Task: estimate the transition-state theory on r2SCAN+rVV10 result for tris(tert-butoxy)(hydroxy)silane adsorbed on a full inhibitor layer of aniline (bound by aniline → C6H6N* + ½ H2; 2.7 per nm²) on clean (110) facet of W (1.48 nm² surface unit cell, gas-phase pressure of 10 Pa) (remark: not checked against measurements; with estimated vibrations).
Answer: log10 of the equilibrium site occupancy (fraction of sites) by the intact molecule at 250 °C, neglecting reactions -5.7

Task: estimate the r2SCAN+rVV10 result for the reaction [C6H6N]* + GaMe3 → Me* + [C6H6N]GaMe2 (GaMe3 = trimethylgallium) at a full inhibitor layer of aniline (bound by aniline + OH* → C6H6N* + H2O; 4.2 per nm²) on amorphous HfO2 with 6.7 OH per nm² (1.19 nm² cell) (remark: not checked against measurements; from a constrained structure, not a true saddle; one patch of a glass that a learned potential made).
Answer: apparent activation energy relative to the separated reactants 1.15 eV and reaction barrier from the adsorbed state 1.72 eV

Q: What does transition-state theory on optB88-vdW//r2SCAN+rVV10 give for the reaction Ru(tmm)(CO)3 → Ru(tmm)(CO)2* + CO* (Ru(tmm)(CO)3 = tricarbonyl(trimethylenemethane)ruthenium) at a full inhibitor layer of 1-hexene (bound by BuCHCH2 → C6H11* + ½ H2; 4.4 per nm²) on bare Ru(0001) (1.57 nm² cell, gas at 10 Pa) (remark: not checked against measurements; an unconfirmed saddle; the inhibitors move aside, over an unknown barrier; the product can fall back, so it assumes a further step that takes 1 s; the top may be a constrained point on the way into the layer; with estimated vibrations)?
A: The lg(r_net / s⁻¹) per site, competing pathways excluded, T = 150 °C is -14.0, the lg(r_net / s⁻¹) per site, competing pathways excluded, T = 250 °C is -14.0 and the lg(r_net / s⁻¹) per site, competing pathways excluded, T = 350 °C is -14.1.

Q: What does transition-state theory on optB88-vdW//r2SCAN+rVV10 give for the reaction Ta(NtBu)(NMe2)3 → C10H26N4Ta* + H* (by C-H scission; Ta(NtBu)(NMe2)3 = (tert-butylimido)tris(dimethylamido)tantalum) at a full inhibitor layer of aniline (bound by aniline → C6H6N* + ½ H2; 5.4 per nm²) on clean (111) facet of Cu (1.48 nm² surface unit cell, gas-phase pressure of 10 Pa) (remark: not checked against measurements; a surface atom is drawn up, over an unknown barrier; from a constrained structure, not a true saddle; the final products' energy is unknown; with estimated vibrations)?
A: The lg(r_net / s⁻¹) per site, competing pathways excluded, T = 150 °C is -29.6, the lg(r_net / s⁻¹) per site, competing pathways excluded, T = 250 °C is -24.9 and the lg(r_net / s⁻¹) per site, competing pathways excluded, T = 350 °C is -21.6.

Q: What does transition-state theory on rev-vdW-DF2//r2SCAN+rVV10 give for (1,3-cyclohexadiene)(p-cymene)ruthenium adsorbed on a full inhibitor layer of bis(dimethylamino)dimethylsilane (bound by SiMe2(NMe2)2 → SiC4H12N* + C2H6N*; 1.1 per nm²) on bare TiN(100) (1.78 nm² cell, gas at 10 Pa) (remark: not checked against measurements; with estimated vibrations)?
A: The log10 of the equilibrium site occupancy (fraction of sites) by the intact molecule at 250 °C, neglecting reactions is -9.2.

Task: estimate the transition-state theory on ωB97M-V//r2SCAN+rVV10 result for (1-ethyl-1,4-cyclohexadiene)(ethylbenzene)ruthenium adsorbed on α-cristobalite SiO2(101) with 4.9 Q³ silanols per nm² (slab cell with a surface area of 1.63 nm²) (remark: not checked against measurements).
Answer: Arrhenius activation energy of molecular desorption at 250 °C 0.95 eV, base-10 logarithm of the rate constant for desorption of the intact molecule in s⁻¹ at 150 °C 7.3, base-10 logarithm of the rate constant for desorption of the intact molecule in s⁻¹ at 250 °C 9.5, base-10 logarithm of the rate constant for desorption of the intact molecule in s⁻¹ at 350 °C 11.0 and base-10 logarithm of the rate constant for desorption of the intact molecule in s⁻¹ at 450 °C 12.0

Q: What does transition-state theory on optB88-vdW//r2SCAN+rVV10 give for the reaction O-H* + Hf(NMe2)4 → O-Hf(NMe2)3* + HNMe2 (Hf(NMe2)4 = tetrakis(dimethylamido)hafnium) at a full inhibitor layer of pyridine (bound by pyridine → pyridine*; 1.9 per nm²) on disordered RuO2 layer on Ru(0001), with 3.8 OH per nm² (a model of ruthenium's native oxide) (1.57 nm² cell, gas at 10 Pa) (remark: not checked against measurements; its electronic state is in doubt; one patch of a glass that a learned potential made; the reference layer relaxed to a lower form; with estimated vibrations)?
A: The lg(r_net / s⁻¹) per site, competing pathways excluded, T = 150 °C is 4.1, the lg(r_net / s⁻¹) per site, competing pathways excluded, T = 250 °C is 4.1 and the lg(r_net / s⁻¹) per site, competing pathways excluded, T = 350 °C is 4.0.

Q: What does rev-vdW-DF2//r2SCAN+rVV10 give for the reaction O-H* + SiHCl3 → O-SiHCl2* + HCl on amorphous Al2O3 surface with an OH density of 7.2 nm⁻² (slab cell with a surface area of 1.11 nm²) (remark: not checked against measurements; one patch of a glass that a learned potential made; other bonds change too; the slab has a lower form)?
A: The final-state energy with products adsorbed, relative to reactants at infinite separation is -1.27 eV.